With HSE06 + spin-orbit coupling, we obtain for holes in Cu3ScS3 [R-3] a thermoelectric power at 300 K and a carrier density of 1e+18 cm⁻³ of 521 uV/K, a thermoelectric power at 300 K and a carrier density of 1e+19 cm⁻³ of 328 uV/K, a thermoelectric power at 300 K and a carrier density of 1e+20 cm⁻³ of 174 uV/K and a thermoelectric power at 300 K and a carrier density of 1e+21 cm⁻³ of 59 uV/K.
Calculations on holes in AgBSe2 [C2/c, no. 15] with r2SCAN + spin-orbit coupling yield a thermoelectric power at 300 K and a carrier density of 1e+18 cm⁻³ of 530 uV/K, a thermoelectric power at 300 K and a carrier density of 1e+19 cm⁻³ of 334 uV/K, a thermoelectric power at 300 K and a carrier density of 1e+20 cm⁻³ of 157 uV/K and a thermoelectric power at 300 K and a carrier density of 1e+21 cm⁻³ of 35 uV/K.
Calculations on holes in CaBPO5 [P3121] with r2SCAN + spin-orbit coupling yield a thermoelectric power at 300 K and a carrier density of 1e+18 cm⁻³ of 659 uV/K, a thermoelectric power at 300 K and a carrier density of 1e+19 cm⁻³ of 462 uV/K, a thermoelectric power at 300 K and a carrier density of 1e+20 cm⁻³ of 270 uV/K and a thermoelectric power at 300 K and a carrier density of 1e+21 cm⁻³ of 93 uV/K.
Calculations on holes in Ga2GeO4 [Ama2] with r2SCAN + spin-orbit coupling yield a thermoelectric power at 300 K and a carrier density of 1e+18 cm⁻³ of 706 uV/K, a thermoelectric power at 300 K and a carrier density of 1e+19 cm⁻³ of 508 uV/K, a thermoelectric power at 300 K and a carrier density of 1e+20 cm⁻³ of 312 uV/K and a thermoelectric power at 300 K and a carrier density of 1e+21 cm⁻³ of 131 uV/K.
With r2SCAN + spin-orbit coupling, we obtain for holes in Cs3Bi2Br9 perovskite a thermoelectric power at 300 K and a carrier density of 1e+18 cm⁻³ of 603 uV/K, a thermoelectric power at 300 K and a carrier density of 1e+19 cm⁻³ of 404 uV/K, a thermoelectric power at 300 K and a carrier density of 1e+20 cm⁻³ of 207 uV/K and a thermoelectric power at 300 K and a carrier density of 1e+21 cm⁻³ of 40 uV/K.
With r2SCAN + spin-orbit coupling, we obtain for holes in AgAsTeO6 [P-31c, no. 163] (remark: The undoped crystal's own electrons and holes change the coefficient by 10 μV/K or more up to 10¹⁸ per cm³ at 600 K and up to 10¹⁹ at 900 K, and the second set's often at heavier doping and lower temperature too. Those values, of which some even have their sign reversed, hang on the gap, and on giving electrons and holes the same relaxation time. r2SCAN usually makes a gap too narrow. HSE06 gives these bands a gap of 2.06 eV) a thermoelectric power at 300 K and a carrier density of 1e+18 cm⁻³ of 768 uV/K, a thermoelectric power at 300 K and a carrier density of 1e+19 cm⁻³ of 570 uV/K, a thermoelectric power at 300 K and a carrier density of 1e+20 cm⁻³ of 372 uV/K and a thermoelectric power at 300 K and a carrier density of 1e+21 cm⁻³ of 177 uV/K.
Calculations on electrons in AgCuS [Cmcm, no. 63] with HSE06 + spin-orbit coupling yield a thermoelectric power at 300 K and a carrier density of 1e+18 cm⁻³ of -458 uV/K, a thermoelectric power at 300 K and a carrier density of 1e+19 cm⁻³ of -262 uV/K, a thermoelectric power at 300 K and a carrier density of 1e+20 cm⁻³ of -113 uV/K and a thermoelectric power at 300 K and a carrier density of 1e+21 cm⁻³ of -54 uV/K.
With HSE06 + spin-orbit coupling, we obtain for electrons in Li4WO5 [P-1, no. 2] a thermoelectric power at 300 K and a carrier density of 1e+18 cm⁻³ of -742 uV/K, a thermoelectric power at 300 K and a carrier density of 1e+19 cm⁻³ of -544 uV/K, a thermoelectric power at 300 K and a carrier density of 1e+20 cm⁻³ of -345 uV/K and a thermoelectric power at 300 K and a carrier density of 1e+21 cm⁻³ of -149 uV/K.
Calculations on holes in Sr3Te2S [P-3m1, no. 164] with HSE06 + spin-orbit coupling yield a thermoelectric power at 300 K and a carrier density of 1e+18 cm⁻³ of 396 uV/K, a thermoelectric power at 300 K and a carrier density of 1e+19 cm⁻³ of 208 uV/K, a thermoelectric power at 300 K and a carrier density of 1e+20 cm⁻³ of 75 uV/K and a thermoelectric power at 300 K and a carrier density of 1e+21 cm⁻³ of 26 uV/K.
Calculations on holes in CaAg4F6 [P1] with HSE06 + spin-orbit coupling (remark: The holes are so heavy that they may hop rather than move in bands, which the calculation assumes) yield a thermoelectric power at 300 K and a carrier density of 1e+18 cm⁻³ of 774 uV/K, a thermoelectric power at 300 K and a carrier density of 1e+19 cm⁻³ of 575 uV/K, a thermoelectric power at 300 K and a carrier density of 1e+20 cm⁻³ of 377 uV/K and a thermoelectric power at 300 K and a carrier density of 1e+21 cm⁻³ of 179 uV/K.
With r2SCAN + spin-orbit coupling, we obtain for electrons in Na2UTe2O10 [C2/m, no. 12] (remark: The electrons are so heavy that they may hop rather than move in bands, which the calculation assumes) a thermoelectric power at 300 K and a carrier density of 1e+18 cm⁻³ of -767 uV/K, a thermoelectric power at 300 K and a carrier density of 1e+19 cm⁻³ of -569 uV/K, a thermoelectric power at 300 K and a carrier density of 1e+20 cm⁻³ of -369 uV/K and a thermoelectric power at 300 K and a carrier density of 1e+21 cm⁻³ of -162 uV/K.
Calculations on electrons in Sr7W4O19 [C2/m, no. 12] with r2SCAN + spin-orbit coupling yield a thermoelectric power at 300 K and a carrier density of 1e+18 cm⁻³ of -660 uV/K, a thermoelectric power at 300 K and a carrier density of 1e+19 cm⁻³ of -461 uV/K, a thermoelectric power at 300 K and a carrier density of 1e+20 cm⁻³ of -263 uV/K and a thermoelectric power at 300 K and a carrier density of 1e+21 cm⁻³ of -75 uV/K.
With r2SCAN + spin-orbit coupling, we obtain for electrons in Mg4GeSi [P4/mmm] (remark: The undoped crystal's own electrons and holes change the coefficient by 10 μV/K or more up to 10¹⁹ per cm³ at 600 K and up to 10¹⁹ at 900 K, and the second set's often at heavier doping and lower temperature too. Those values hang on the gap, and on giving electrons and holes the same relaxation time. r2SCAN usually makes a gap too narrow. HSE06 gives these bands a gap of 0.39 eV) a thermoelectric power at 300 K and a carrier density of 1e+18 cm⁻³ of -329 uV/K, a thermoelectric power at 300 K and a carrier density of 1e+19 cm⁻³ of -160 uV/K and a thermoelectric power at 300 K and a carrier density of 1e+20 cm⁻³ of -70 uV/K.
Calculations on holes in AgCu2PS4 [Pmn21, no. 31] with HSE06 + spin-orbit coupling yield a thermoelectric power at 300 K and a carrier density of 1e+18 cm⁻³ of 454 uV/K, a thermoelectric power at 300 K and a carrier density of 1e+19 cm⁻³ of 261 uV/K, a thermoelectric power at 300 K and a carrier density of 1e+20 cm⁻³ of 102 uV/K and a thermoelectric power at 300 K and a carrier density of 1e+21 cm⁻³ of 54 uV/K.
Calculations on holes in half-Heusler MgCuBi with HSE06 + spin-orbit coupling yield a thermoelectric power at 300 K and a carrier density of 1e+18 cm⁻³ of -3 uV/K, a thermoelectric power at 300 K and a carrier density of 1e+19 cm⁻³ of -3 uV/K, a thermoelectric power at 300 K and a carrier density of 1e+20 cm⁻³ of -2 uV/K and a thermoelectric power at 300 K and a carrier density of 1e+21 cm⁻³ of 0 uV/K.
Calculations on holes in SrTa2V2O11 [Cm, no. 8] with r2SCAN + spin-orbit coupling yield a thermoelectric power at 300 K and a carrier density of 1e+18 cm⁻³ of 668 uV/K, a thermoelectric power at 300 K and a carrier density of 1e+19 cm⁻³ of 470 uV/K, a thermoelectric power at 300 K and a carrier density of 1e+20 cm⁻³ of 276 uV/K and a thermoelectric power at 300 K and a carrier density of 1e+21 cm⁻³ of 115 uV/K.